Calculated properties

crystal & space group & method & result \\
\hline
Ba$_{4}$SeS$_{2}$Te & Pmmm & DFT (PBEsol) & static dielectric constant κ 18.4 \\
LaZrSbO6 & P312 & RPA@r²SCAN & E$_{f}$ -2.88 eV/atom \\
Mg$_{2}$Hf$_{3}$ & R-3m & r2SCAN meta-GGA & near-Fermi-level density of states (DOS, window half-width ≈ 0.2 eV) 1.121 states/eV per atom \\
Ga$_{3}$InNAs$_{3}$ & Cm & PET-OMAD-S (machine-learned potential) & average volume per atom 20.7 Å3/atom \\